Within r²SCAN+rVV10//rev-vdW-DF2, the reaction Ti(CH3)Cl3(g) + 2 SiH4(g) → TiSi2(s) + 2 H2(g) + CH4(g) + 3 HCl(g) (remark: this method missed its lab check, putting depositions too far uphill) is found to have a reaction energy (electronic) of 1.12 eV, a reaction free energy at 200 °C with each gas at 1 bar of -0.36 eV, a reaction free energy at 300 °C with each gas at 1 bar of -0.66 eV and a reaction free energy at 400 °C with each gas at 1 bar of -0.97 eV.
the reaction WO2Cl2(g) + H2(g) → W(s) + O2(g) + 2 HCl(g) was studied in rev-vdW-DF2 (remark: this method missed its lab check, putting depositions too far uphill), where its reaction energy (electronic) equals 5.63 eV, its reaction free energy at 200 °C with each gas at 1 bar equals 4.98 eV, its reaction free energy at 300 °C with each gas at 1 bar equals 4.85 eV and its reaction free energy at 400 °C with each gas at 1 bar equals 4.72 eV.
Within RPBE//rev-vdW-DF2, the reaction Co(Me-amd)2(g) + 2 HCHO(g) → Co(s) + 2 C2H2(g) + 4 HCN(g) + 2 CO(g) + 7 H2(g) (Me-amd: N,N'-dimethylacetamidinate) (remark: this method missed its lab check, putting depositions too far uphill) is found to have a reaction energy (electronic) of 10.33 eV, a reaction free energy at 200 °C with each gas at 1 bar of 0.65 eV, a reaction free energy at 300 °C with each gas at 1 bar of -0.98 eV and a reaction free energy at 400 °C with each gas at 1 bar of -2.62 eV.